Calculations on orthorhombic CsAgSiTe₃ [P222₁] with hybrid DFT (HSE06) yield a calculated E_g of 1.7 eV.
Calculations on rhombohedral LiMgTi₂NbC₂O₃ [R3m] with DFT (r2SCAN) yield a calculated E_g of 0.0 eV.
With hybrid DFT (HSE06), we obtain for Sr3Ca2Hf4O13 [Cmc21] a calculated E_g of 6.0 eV.
Calculations on rhombohedral ordered In₀.₇₅Ga₀.₂₅S [R3m] with r2SCAN+rVV10 yield a calculated E_g of 1.3 eV.
Calculations on orthorhombic MnCd₂In₄Pb₂ [Cmmm] with DFT (r2SCAN) yield a calculated E_g of 0.0 eV.
With hybrid DFT (HSE06), we obtain for AlIrTeO6 [P-421m] a calculated E_g of 1.4 eV.
Calculations on triclinic (S₁₂)(CO₂) [P1̄] with HSE06+D3 yield a calculated E_g of 3.2 eV.
Calculations on tetragonal Zn₆Ge₅SiAs₁₂ [I4̄] with hybrid DFT (HSE06) yield a calculated E_g of 1.0 eV.
With HSE06 with spin-orbit coupling, we obtain for AgGaSi2As4 [I-4] a calculated E_g of 0.8 eV.
With hybrid DFT (HSE06), we obtain for Hf3TeSe5 [P31m] a calculated E_g of 0.9 eV.
With r2SCAN+rVV10, we obtain for CsCuTe [P63/mmc] a calculated E_g of 0.8 eV.
With hybrid DFT (HSE06), we obtain for RuIr2ZnGa2SnGe [Pnn2] a calculated E_g of 0.2 eV.
With hybrid DFT (HSE06), we obtain for orthorhombic RbBa₂GaTe₄ [Pnma] a calculated E_g of 2.4 eV.
With hybrid DFT (HSE06), we obtain for trigonal ZnAl₄P₄S [P3m1] a calculated E_g of 1.7 eV.
Calculations on cubic LiTiPtIn [F4̄3m] with DFT (r2SCAN) yield a calculated E_g of 0.0 eV.
With G0W0 with spin-orbit coupling, we obtain for rhombohedral ZnBeS₂ [R3m] a calculated E_g of 4.4 eV.
Calculations on tetragonal ordered Mg₀.₅Zn₀.₅Br₂ [I4₁cd] with hybrid DFT (HSE06) yield a calculated E_g of 5.0 eV.
Calculations on CrTiTaO6 [P42nm] with r2SCAN+U yield a calculated E_g of 2.3 eV.
Calculations on rhombohedral ScSiS₃ [R3̄] with DFT (r2SCAN) yield a calculated E_g of 1.4 eV.
With TASK, we obtain for triclinic aluminium titanate (Al₂TiO₅) [P1̄] a calculated E_g of 4.2 eV.
With hybrid DFT (HSE06), we obtain for SrIr2O6 [C2/m] a calculated E_g of 1.4 eV.
With hybrid DFT (HSE06), we obtain for cubic LaInTi₂O₆ [Fm3̄m] a calculated E_g of 0.0 eV.
With hybrid DFT (HSE06), we obtain for trigonal PtZr₂Se₆ [P3̄1m] a calculated E_g of 1.2 eV.
Calculations on tetragonal LaMnSbO [P4/nmm] with hybrid DFT (HSE06) yield a calculated E_g of 1.2 eV.
With hybrid DFT (HSE06), we obtain for Sr3La2Al2O7(O2)2 [C2/c] a calculated E_g of 5.1 eV.
With hybrid DFT (HSE06), we obtain for orthorhombic MgIn₂SnN₄ [Pmn2₁] a calculated E_g of 1.5 eV.
Calculations on monoclinic MnIr₂Se₄ [C2/m] with DFT (r2SCAN) yield a calculated E_g of 0.6 eV.
Calculations on tetragonal NaCuO [I4/mmm] with r2SCAN+U yield a calculated E_g of 2.0 eV.
Calculations on orthorhombic CsCuZnTiSe₄ [Ama2] with HSEsol yield a calculated E_g of 2.5 eV.
With DD-RSH-CAM, we obtain for rhombohedral Be₁₀O₇N₂ [R3m] a calculated E_g of 7.4 eV.
With hybrid DFT (HSE06), we obtain for orthorhombic calcium silicon nitride a calculated E_g of 4.8 eV. Experiment gives it an optical gap of 4.16 eV (orthorhombic, powder, diffuse reflection spectrum).
Calculations on rhombohedral ordered Mg₀.₅Zn₀.₅Te [R3m] with hybrid DFT (HSE06) yield a calculated E_g of 2.3 eV.